Crystal; Symmetry; Case; Theory; Result; experimental value
GaYMgGe₂; #156; -; r2SCAN+SOC; average DOS within approximately ±0.2 eV of the Fermi level 0.130 states/eV per atom; -
CuCo₃; #139; -; HSE03; lowest Γ-point phonon frequency excluding acoustic modes (imaginary reported as negative) -120.9 cm-1; -
Hg2Zn2Se3Te; Cm; +2.4% biaxial strain in the (001) plane; Stillinger-Weber (force field); lowest Γ-point phonon frequency excluding acoustic modes (imaginary reported as negative) 55.59 cm-1; -
HgP2; Pna21; +0.75% uniaxial strain along [001]; DFT-PBEsol; "lowest Γ-point phonon frequency excluding acoustic modes (imaginary reported as negative) 41.75 cm-1; mean electronic dielectric constant ε_∞ 13.22; static refractive index n(0) averaged over directions 3.636"; -
SnPt₂TiCa; #119; -; DFT-HSE06; cell volume per atom 21 Å³/atom; -
Sr3Co2O6; I4/mmm; -; DFT-r2SCAN; "average DOS within approximately ±0.4 eV of the Fermi level 0.522 states/eV per atom; DOS spin polarization near E_F -70.93 %; largest single-site spin moment (m_max) 2.457 μ_B"; -
hafnium germanate; #119; -; DFT-PBEsol; highest phonon frequency at q = 0 for the cell used in the calculation 837.8 cm-1; -
InZn₃ScO₆; #160; -; DFT-HSE06; calculated electronic band gap 3.0 eV; -
greenockite (cadmium(II) sulfide); -; +1.5% uniaxial strain along [1-100], other dimensions held; rSCAN; calculated smallest direct gap 1.543 eV; unstrained CdS (P63mc): band gap = 2.53 eV (298 K)
LiLa₅S₈; #82; -; DFT-r2SCAN; "mean electronic dielectric constant ε_∞ 6.888; static refractive index n(0) averaged over directions 2.624; birefringence (n_e − n_o) 0.024"; -
ordered Cd₂BeS₀.₅Te₂.₅; #156; -; DFT-PBEsol; cell volume per atom 29 Å³/atom; -
MgCuAgSc; #216; -; vdW-DF-cx; "average DOS within approximately ±0.2 eV of the Fermi level 0.678 states/eV per atom; average electron speed at the Fermi level 5.095 10⁵ m/s"; -